First-principles data

According to DFT-PBE, tetragonal BaMgPb in #129 has an atomic volume of 34.8 A^3/atom.
According to r²SCAN+rVV10, KNaS2 in P63/mmc has a formation energy per atom of -1.06 eV/atom.
According to DFT-HSE06, CsAgAu2S2 in Cmcm has a calculated band gap of 3.10 eV.
According to r²SCAN+U, NaMnCl3 in Pnma has a net magnetization of 0.00 μB per atom.